First-principles data

In2TeS (R-3m) (at 0.5 GPa) was studied in PBE, where its electronic DOS in a window of about ±0.2 eV centered on the Fermi energy equals 0.514 states/eV per atom and its mean Fermi velocity ⟨vF⟩ equals 6.900 10⁵ m/s.